Simulation summary

Crystal & Symmetry & System & Method & Remark & Result \\
\hline
orthorhombic ordered Si0.5Ge0.25Sn0.25(010) & Fmm2, #42 & film thickness: 14.5 Å, termination: H & HSE06 & - & ionisation energy 4.6 eV \\
hexagonal CrLa3BeS7 & P63, #173 & neutral S vacancy (site 2 of 3), supercell size: 24 atoms, reference: pure elements & TM & not the ground state; doubtful: it includes the strain energy of another functional's geometry & formation energy 3.6 eV \\